Simulation summary

Mg3WO6 [No. 146] was studied in HSE06, where its net magnetic moment μ equals 0.00 Bohr magnetons per atom.
CuIn5S8 [No. 216] was studied in r2SCAN, where its formation enthalpy equals -0.74 eV/atom.
Pb6YTe7 [R-3] was studied in r²SCAN+rVV10, where its ρ equals 7.74 g cm⁻³, its decomposition energy ΔE_d (compound minus competing phases) equals 58 meV per atom, its E_coh equals 3.50 eV/atom and its total density of states (TDOS) at E_F equals 0.51 per eV per atom.
The (001) face of Cu9O8(O2) [No. 2] was studied in r²SCAN+U+rVV10, where its valence band maximum below the vacuum level equals 6.34 eV.
Within r2SCAN, Fe13Al [No. 123] is found to have a formation enthalpy of -0.04 eV/atom.
Ti2MoCo6Ni3 [No. 160] was studied in r2SCAN, where its ρ equals 8.77 g cm⁻³, its decomposition energy ΔE_d (compound minus competing phases) equals 73 meV per atom, its E_coh equals 4.93 eV/atom and its total density of states (TDOS) at E_F equals 0.50 per eV per atom.
CuAl2PN4 [I-4] was studied in r2SCAN, where its bulk elastic modulus equals 224 GPa.
LaAsO4 [I41/a] was studied in r2SCAN, where its high-frequency dielectric constant equals 3.73, its min ω_opt(Γ) equals 112 cm-1 and its max. Gamma-point phonon frequency (incl. LO/TO splitting) equals 883 cm-1.
Within r²SCAN+rVV10, the (101) surface of BaPbS2 [I41/amd] is found to have a surface energy per unit area of 0.55 J/m^2.
Hydrogen in an interstitial position in MgGa2N2 [No. 194] was studied in r2SCAN, where its relaxation volume of one H interstitial equals 1.3 Å³ and its total magnetic moment of the cell with one extra H atom relative to the pristine cell equals 0.98 μ_B.
CaPd2B [No. 180] was studied in r2SCAN, where its G-modulus equals 34 GPa and its elastic modulus equals 93 GPa.
The (100) face of SrHf2(CN2)5 [No. 47] was studied in r2SCAN, where its surface energy per unit area equals 0.40 J/m^2.
Sn6Nb5Se16 [No. 5] was studied in a learned potential, on slabs that it relaxed and DFT didn't, where its area-weighted surface energy of the Wulff shape (MLIP-relaxed slabs, no DFT relaxation) equals 0.51 J/m^2, its area fraction of the dominant facet family in the Wulff shape (MLIP-relaxed slabs, no DFT relaxation) equals 51 %, its flatness of the Wulff polyhedron based on surface slabs relaxed only with a machine-learned force field equals 2.45, its Wulff shape elongation (MLIP-relaxed slabs, no DFT relaxation) equals 1.12 and its Wulff shape sphericity (MLIP-relaxed slabs, no DFT relaxation) equals 0.81.
The (310) face of Zr6GeSi [No. 81] was studied in r2SCAN, where its surface energy per unit area equals 1.85 J/m^2.
The (11-20) face of K14Zn3As6O [No. 148] was studied in r²SCAN+rVV10, where its surface energy per unit area equals 0.33 J/m^2.
Within r2SCAN, CdCoO2 [No. 166] is found to have a cell volume per atom of 11.2 Å3/atom.
The (111) face of Sc2SiAs [No. 63] was studied in r2SCAN, where its work function φ equals 4.04 eV.
Hydrogen in an interstitial position in BaCuZnPTe [No. 62] was studied in r²SCAN, against HSE06's band edges, where its donor level below the CBM equals 0.30 eV, its acceptor charge transition level referenced to the VBM equals 0.71 eV, its deepest defect transition level, from the nearer of the VBM and CBM equals 0.30 eV and its formation energy of interstitial H⁺ with the Fermi level at the valence band maximum equals 0.82 eV.
KTi3ON3 [No. 129] was studied in r2SCAN, where its bulk elastic modulus equals 125 GPa.
Ag3Mg4In2AlS10 [No. 5] was studied in HSE06, where its calculated E_g equals 2.43 eV.
CaMgSe2 [R-3m] (carriers: holes) was studied in HSE06 with spin-orbit coupling where it matters, averaged at 300 K, over all directions, where its ⟨m_h*⟩ (HSE06) equals 0.69 m_e.
calcite-type indium orthoborate was studied in r2SCAN, where its ρ equals 5.49 g cm⁻³, its decomposition energy ΔE_d (compound minus competing phases) equals -90 meV per atom and its E_coh equals 5.71 eV/atom.
Within r2SCAN, Cu16InB15S32 [No. 81] is found to have a G-modulus of 63 GPa and an elastic modulus of 160 GPa.
Within DD-RSH-CAM with spin-orbit coupling, Zr2TeO6 [P21/c] is found to have a calculated E_g of 4.93 eV.
KY3S5 [No. 63] was studied in r²SCAN+rVV10, where its calculated E_g equals 1.29 eV.
The (-111) face of InPSe2S2 [No. 1] was studied in r²SCAN+rVV10 (remark: from the mean of two faces 0.8 eV apart; about 0.4 eV more on a face of like energy), where its semilocal ionisation potential IP = E_vac − E_V equals 6.31 eV and its electron affinity (semilocal DFT) equals 4.11 eV.
Within r²SCAN+rVV10, FeHfTe [No. 216] is found to have a net magnetic moment μ of 0.00 Bohr magnetons per atom.
Within r²SCAN+rVV10, Nd4PoTe5 [Pmc21] is found to have a formation enthalpy of -1.69 eV/atom.
Al5Si18C20PN4 [No. 6] was studied in HSEsol, where its calculated E_g equals 2.40 eV.
Within r2SCAN, NaCl-type lanthanum monoarsenide is found to have a formation enthalpy of -1.84 eV/atom. Experimentally, it has a formation enthalpy of -73 kcal/mol (NaCl structure).
CsLiO [No. 62] was studied in optB86b-vdW, where its ρ equals 4.49 g cm⁻³ and its decomposition energy ΔE_d (compound minus competing phases) equals 42 meV per atom.
Within HSE06, KLiSi10O21 [No. 13] is found to have a calculated E_g of 6.58 eV.